Within r2SCAN, a magnesium–vacancy defect pair (Mg_Al–V_Al) in Al1 N1 (net spin 2 μB at charge 0 and 3 μB at charge -1) (remark: the spin is unsure; may be a broken-symmetry spin state; such energies were too low in their lab check) is found to have a classical (Franck-Condon) emission energy for radiative electron capture at charge 0 of 3.65 eV, a vertical photoionization energy for electron emission from charge state -1 of 4.47 eV, a vertical PL energy, valence band hole captured by the defect at q = -1 of 0.44 eV and a Franck-Condon photoionization energy for hole release from charge 0 of 1.25 eV.
A free-standing [010] NW (diameter 0.49 nm) of Al1 Cu3 (Pmmn) (with the a axis shorter than b, 8 atoms per repeat, as Al2Cu6, 300 K, current along the wire) was studied in RPBE on rescaled r²SCAN geometries (remark: not checked against measurements; very sensitive to the Fermi level; run without spin, though it may be magnetic), where its G_ball equals 2.62 G₀, its Sharvin conductance per unit area equals 1.03 ×10¹⁵ S/m², its per-area ballistic conductance ratio (G/A)/(G/A)_bulk equals 1.08 and its electrical conductivity normalized to the bulk value for the same constant relaxation time equals 1.03.
A Zn atom (bonded to 4 O; 3.77 Å from the defect) at an O vacancy holding two H (charge +2; as one H on metal and a hydroxyl; the missing O was bonded to 4 Zn; nearest metals Zn at 1.9 Å, Zn at 1.9 Å, Zn at 2.3 Å, Zn at 2.9 Å and Zn at 3.1 Å) in amorphous Ga-Zn-O with Ga:Zn = 1:5 was studied in r2SCAN (remark: not checked against measurements; a learned potential made the glass; without the cell's charged background, about 0.2 eV higher per unit of positive charge; with the core hole its sign may differ), where its initial-state Zn 1s core-level binding energy shift relative to the Zn average in the defect-free film equals 0.18 eV and its defect-induced initial-state shift in the Zn 1s binding energy of the same atom equals 0.01 eV.
Within r²SCAN+rVV10, the band of the antisymmetric N-C stretch of CH3 bonded to N (mixed with the rock of CH3 bonded to N; the lower in wavenumber of 2 such; one mode per cell) at the reacting site after the step SiMe3(NMe2) → SiMe3* + NMe2* on bare Cu(111) (0.9 nm² cell) (remark: the product may have lower forms) is found to have a bond length averaged over the stretching bonds of 1.465 Å, a Cartesian interatomic force constant along the bond of 18.3 eV/Å² and a contribution of the assigned motion to the band of 47 %.
Within HISS, P on Si's site with added H near the interface of pseudomorphic Si0.5Ge0.5 on Si(001) (3.4 Å into the Si from interface 1) (remark: one site in one model; the passivant doesn't stay bonded at the defect; its depth differs with its charge; not checked against measurements) is found to have a binding energy with respect to free atomic hydrogen for a mid-gap Fermi level in Si0.5Ge0.5 (positive means favourable) of 1.15 eV and a binding energy relative to an isolated H atom with the Fermi level at the conduction band minimum of Si0.5Ge0.5 (positive = bound) of 1.64 eV.
Within rev-vdW-DF2 on r²SCAN+rVV10 geometries, single Sc atom on S-deficient freestanding monolayer 1T-ZrS2, with a closest pair of S atoms removed from the top and bottom surfaces (remark: the same calculation in r2SCAN+rVV10 missed its lab check; includes a lasting relaxation of the sheet; the empty opening is metastable; a lower state that displaces an atom of the sheet isn't counted) is found to have an E_b at the lowest-energy site, relative to the free atom (positive = bound) of 4.85 eV and a most favourable site energy, adatom on the perfect sheet taken as zero of 0.07 eV.
Within HSE06 on r²SCAN geometries, ZnTe (F-43m) with Cu on 6.25% of the Zn sites (1.1×10²¹ cm⁻³) (periodic array of neutral dopants, at the undoped r2SCAN+rVV10 lattice, no spin-orbit coupling) (remark: this method missed its lab check) is found to have an energy upshift ΔE of the fundamental absorption edge of 0.316 eV, a hole optical mass of 0.536 mₑ and a Drude plasma frequency of 1.69 eV.
Within transition-state theory with Eckart tunneling on PBE0-D3(BJ)//ωB97X-D3(BJ), gas-phase ligand exchange between InCl3 and SiH2I2 to form InCl2I and SiH2ClI (remark: not checked against measurements) is found to have a log10 k_HPL at 100 °C (k in cm³/molecule/s) of -17.3, a log10 k_HPL at 200 °C (k in cm³/molecule/s) of -16.8, a log10 k_HPL at 300 °C (k in cm³/molecule/s) of -16.5 and a log10 k_HPL at 400 °C (k in cm³/molecule/s) of -16.2.
B transport along the Σ9 (114)[1-10] symmetric tilt GB in bcc Mo was studied in r2SCAN (remark: this method missed its lab check), where its boron interstitial migration energy in the [1-10] direction equals 1.91 eV and its boron interstitial migration energy in the [22-1] direction equals 3.57 eV.
A zinc–hydrogen defect pair (Zn_Al–H_i) in alpha-Al2O3 (charge +2, spin 1, about C1 symmetry) was studied in DD-PBE0 on HSE06 geometries, where its integrated spin density summed over all Al sites equals -0.04 electrons, its integrated spin density summed over all H sites equals 0.00 electrons, its integrated spin density summed over all O sites equals 2.04 electrons and its integrated spin density summed over all Zn sites equals 0.00 electrons.
Within PBE0-D3(BJ) on r²SCAN+rVV10 geometries, the reaction Si-Si + H2S → Si-SH + H-Si of one molecule with one Si-Si bond in amorphous hydrogenated silicon with 10 at.% hydrogen content (simulated as H12Si108) (lowest found in a search over such bonds) (remark: the same calculation in r2SCAN+rVV10 missed its lab check on reaction energies; a learned potential made the glass; some cells of the glass have a lower form; includes a settling of the glass itself) is found to have a net reaction energy E_rxn (reference: molecule in vacuum and empty glass matrix, negative values favorable) of -2.07 eV.
the gas-phase dissociative electron attachment e⁻ + ScCl2(OSiMe3) → ScCl2 + OSiMe3⁻ was studied in B2GP-PLYP-D3(BJ)//ωB97X-D3(BJ) (remark: not checked against measurements), where its E_th (thermochemical, 0 K) equals 3.15 eV.
An O atom (neighbours In at 2.09 Å (which has 5 O), In at 2.10 Å (5 O), In at 2.14 Å (6 O); 2.57 Å from the defect) at interstitial H (charge -1; as H on metal; nearest metals In at 1.8 Å, In at 2.2 Å, Ga at 3.0 Å, Zn at 3.6 Å and In at 3.7 Å) in amorphous In-Ga-Zn oxide (In:Ga:Zn = 3:2:1) was studied in r2SCAN (remark: not checked against measurements; a learned potential made the glass; usually not the lowest form at this charge; includes a lasting rearrangement of the glass; without the cell's charged background, about 0.2 eV higher per unit of positive charge; with the core hole its sign may differ), where its initial-state O 1s core-level binding energy shift relative to the O average in the defect-free film equals -0.60 eV and its defect-induced initial-state shift in the O 1s binding energy of the same atom equals -0.56 eV.
substitutional B on a Si site at the C54 TiSi2(001)/N-terminated wurtzite AlN(000-1) coincidence interface (one solute atom per 0.79 nm², matched at 4:9 surface cells, rotated by 0.1°, AlN strained by 2.5% and 1.9%, with a the shortest axis and c the longest) was studied in PBEsol (remark: not checked against measurements; an idealized interface, with no sites tried inside the AlN; a lower, rearranged form isn't counted; the solute relaxes over 1 Å off that site), where its E_seg at the most stable segregation site, relative to a substitutional site in bulk TiSi2 (negative if bound) equals -0.74 eV.
Within r²SCAN molecular dynamics, one impact of a neutral 25 eV N atom on reconstructed β-Si3N4(0001) surface, free of adsorbates (incident along the normal, on a line that passes 1.78 Å from N 0.8 Å below the top and 0.46 Å from Si 1.9 Å below the top, slab at 0 K, depths below the host's highest atom, negative above it) (remark: one trajectory, not a mean) is found to have a potential energy gain after 0.5 fs of -0.05 eV, a potential energy gain after 3.9 fs of 0.01 eV, a potential energy gain after 7.3 fs of 0.50 eV, a potential energy gain after 10.7 fs of 1.31 eV, a potential energy gain after 14.8 fs of 14.47 eV and a potential energy gain after 15.3 fs of 16.04 eV.
A Zn atom (neighbours O at 1.86, 2.00, 2.05 and 2.06 Å; nearest metal Zn at 2.92 Å) in a-In–Ga–Zn–O with cation ratio In:Ga:Zn = 2:1:3 (defect-free, quenched sample 6) was studied in LAK ΔSCF on r²SCAN geometries (remark: not checked against measurements; a learned potential made the glass), where its E_B(Zn 2p) − ⟨E_B(Zn 2p, defect-free film)⟩ equals 0.29 eV.
An O atom (bonded to 1 Si at 1.69 Å and 2 Hf at 2.08 to 2.31 Å; 2.5 Å from the defect's centre; 0.2 Å into the amorphous SiO2 from the SiO2/HfO2 interface nearest the channel's upper face) at an O vacancy (charge 0; 2.1 Å into the amorphous SiO2 from the SiO2/HfO2 interface nearest the channel's upper face) in a stack of HfO2/SiO2 on Si(001) was studied in r²SCAN ΔSCF on HSE06 geometries (remark: atoms' shifts narrowly missed their lab check; one small model of the interface), where its O 1s core-level shift (CLS) referenced to the mean binding energy within the a-SiO2 on the channel's upper side in the absence of the defect equals -0.53 eV.
The band of the antisymmetric Sn-O stretch of OH bonded to Sn (one mode per cell) at the reacting site before the step Sn-O-H* + HfCl4 → Sn-O-HfCl3* + HCl (earlier: SnCl4 binds at O-H and loses Cl as HCl, then H2O replaces the grafted group's Cl with OH, releasing HCl (three times)) on α-cristobalite SiO2(101) with 4.9 single silanols per nm² (1.6 nm² cell) was studied in r²SCAN+rVV10 (remark: such values missed their lab check in r2SCAN+rVV10), where its wave number (harmonic) equals 602 1/cm and its ω_harm (D in place of H) equals 586 1/cm.
Within r²SCAN+rVV10, the etch step *ZrBr2 + HBr(g) → *ZrBr2-Br + H (on 1 O), where Br is shared with Zr (HBr splitting its H-Br bond; once the site has reacted with 2 HBr) on bare monoclinic ZrO2(001) (1.07 nm² cell) (remark: not checked against measurements; the surface is metastable, as it has a lower form) is found to have an energy change on adsorption of the intact reactant (negative if bound) of -0.49 eV.
the gas-phase dissociative ionization e⁻ + W(NMe2) → W + NMe2⁺ (rearranged) + 2 e⁻ was studied in PBE0-D3(BJ)//ωB97X-D3(BJ) (remark: not checked against measurements; includes a large, rough spin-orbit shift; a ground state's spin is unsure), where its E_th (thermochemical, 0 K) equals 9.02 eV.
An O atom (bonded to 2 In and 2 Zn; 2.19 Å from the defect) at interstitial H (charge -1; as a hydroxyl; nearest metals Zn at 2.5 Å, Zn at 2.6 Å, Zn at 2.6 Å, In at 2.7 Å and In at 2.8 Å) in amorphous In-Zn oxide (In:Zn = 2:1) was studied in r2SCAN (remark: not checked against measurements; a learned potential made the glass; it may ionize in a larger cell; metals trap two of the electrons, and in HSE06 such forms are almost never as stable as charge +1; without the cell's charged background, about 0.2 eV higher per unit of positive charge; with the core hole its sign may differ), where its initial-state O 1s core-level binding energy shift relative to the O average in the defect-free film equals 0.40 eV and its defect-induced initial-state shift in the O 1s binding energy of the same atom equals -0.12 eV.
A palladium-on-hafnium substitution in 1T-HfS2 was studied in HSE06 (remark: a further charge may be stable; a lower state may be missing), where its q_min (lowest stable charge state) equals -2 e.
Pd on Zn's site in MgZnO2 (Pmc21) (an ordered alloy) was studied in r²SCAN with HSE06 band edges, where its zero-phonon line for electron capture in charge state +1 equals 2.10 eV, its E_rel (e⁻ capture at q = +1) equals 0.81 eV, its mean phonon energy ħω for electron capture at q = +1 equals 66 meV, its lower bound to the Huang-Rhys S factor for electron capture at a centre in charge state +1 equals 12.2, its classical electron capture barrier ΔE_b (initial charge +1) equals 0.51 eV and its PL band width W(300 K) for electron capture by the +1 state equals 0.59 eV.
the reaction NH3* → NH2* + H* on Si-terminated TaSi2(10-12) precovered with 7.9 N per nm² (1.53 nm² cell) was studied in harmonic transition-state theory on optB88-vdW//rev-vdW-DF2 (remark: the same calculation in rev-vdW-DF2 missed its lab check on clean surfaces' barriers; the surface itself rearranges; the barrier may be too high, as the path starts above the reactants' lowest state; the layer rearranges into a higher form than its reference, and a lower one may exist; the search may have missed a lower arrangement of the layer; may include a further rebuilding of the surface), where its log10(k_1/s⁻¹), forward step, T = 200 °C equals -0.5, its log10(k_1/s⁻¹), forward step, T = 300 °C equals 1.9, its log10(k_1/s⁻¹), forward step, T = 400 °C equals 3.6 and its base-10 logarithm of the per-site reverse rate constant in s⁻¹ at 300 °C and unit coverages equals -7.1.
*RuF5 → *RuF4 + *F on Ru(0001) predosed with hydrogen to 11.8 atoms nm⁻² (1.02 nm² cell) was studied in RPBE//rev-vdW-DF2, where its energy barrier for the surface reaction from the adsorbed initial state equals 0.30 eV, its energy of the activated complex relative to the reactant in the gas phase equals -0.98 eV and its difference in gas-referenced transition-state energy between the covered and clean surfaces (covered − clean) equals 1.58 eV.
Cu on Ti's site in anatase TiO2 (I41/amd) (net spin 5 μB at charge +2 and 4 μB at charge +1) was studied in DD-r²SCAN (remark: the same atoms are lower as another defect; the host also self-traps holes; from an extrapolated curve; such barriers missed their lab check, and real ones can be far lower), where its classical h⁺ capture barrier (CCD curve crossing, q_initial = +1) equals 0.01 eV and its E_b (Marcus), hole capture, q = +1 equals 0.01 eV.
Within r2SCAN, TaAl3 (I4/mmm) (D022 structure, in biaxial tension in (001), equal strains in the plane, free along its normal) is found to have an elastic strain energy per atom under a biaxial strain of 12% of 342.7 meV per atom, an elastic strain energy per atom under a biaxial strain of 14% of 437.2 meV per atom, an elastic strain energy per atom under a biaxial strain of 15% of 484.3 meV per atom and an elastic strain energy per atom under a biaxial strain of 16% of 529.8 meV per atom.
Within binary-encounter-Bethe (BEB) theory on Hartree-Fock orbitals with an ωB97M-V threshold, gaseous MoCl5(NHMe2) (name: pentachloro(dimethylamine)molybdenum) (remark: not checked against measurements; its ionization threshold is unsure) is found to have a total EI cross section (10 eV) of 0.0754 Å² and a total EI cross section (12 eV) of 0.277 Å².
Within HSE06, an O vacancy near the interface of Hf0.5Zr0.5O2/SiO2 on the (001) surface of Si (2.1 Å into the amorphous SiO2 from interface 2, the first interface of SiO2 with Hf0.5Zr0.5O2, at a site bonded to 2 Si, Fermi level at the VBM of Si, against O2 molecules) (remark: one site in one model; not checked against measurements) is found to have an E_form(q = 0) of 5.14 eV.
Within rev-vdW-DF2//r²SCAN+rVV10, the reaction Sc* + 3 F* + 3 Hacnac(g) → Sc vacancy + Sc(acnac)3(g) + 3 HF(g) (acnac = 4-iminopent-2-en-2-olate) at a top Sc atom (originally bonded to 5 F) on ScF3(100) slab at its fivefold-coordinated site (1.62 nm² cell) (remark: r2SCAN+rVV10 missed its lab check on which materials etch; includes a rearrangement of the surface; the vacancy's form may be peculiar to r2SCAN+rVV10) is found to have an overall reaction energy, normalised to the number of atoms removed of 4.96 eV.
Within optB88-vdW//rev-vdW-DF2, the reaction CH3CH2CH3* → CH3CH2CH2* + H* on Si/Ti-terminated Ti5Si3(0001) (remark: not checked against measurements; the program warned about an electronic state) is found to have a surface reaction energy ΔE, each adsorbate in its own cell of -1.80 eV.
Within RPBE//r²SCAN+rVV10, the etch step H(g) → H (on the site's neighbour Ge), with the surface's Ge-Ge parted (the first reaction of H• near the Ge-Ge back bond of (*Ge)2GeF2; once the site has reacted with 1 F2) on Ge(111), with one F on each top Ge atom (1.25 nm² cell) (remark: not checked against measurements; an adsorbed atom starts beneath the surface) is found to have an energy change on forming the product from the separated reactants of -1.50 eV.